Simulation summary

formula & space group & system & method & result \\
\hline
CaMgCo2Al8 & Cmmm & (001) biaxial strain, ε = -1% & LDA & volume 16.7 Å³/atom \\
MoAg & P-6m2 & - & r²SCAN & density of states within about 0.2 eV of the Fermi level 0.690 states/eV per atom; mean Fermi velocity 6.314 10⁵ m/s \\